Simulation summary

Formula & Method & Result \\
\hline
GaP grown in a hydrogen ambient (10^−2 bar, 1000 °C, anion share 0.3) with Zn at a doping level of 10^17.6 cm⁻³ and given a post-growth anneal at 500 °C & our DFT code (r2SCAN) & log10 of the hole concentration in cm⁻³ 17.53; acceptor binding energy 0.0431 eV; supersaturation Δμ -1.21 eV \\
GaAs:Be ([Be] = 10^15.9 cm⁻³, growth temperature 900 °C, anion share 0.8) & VASP (PBEsol with hybrid band edges) & log10 of the hole concentration in cm⁻³ 13.70; common logarithm of the compensating charge per cubic centimetre 16.07; log10 of the solid solubility limit in atoms/cm³ 20.23; supersaturation Δμ -1.78 eV \\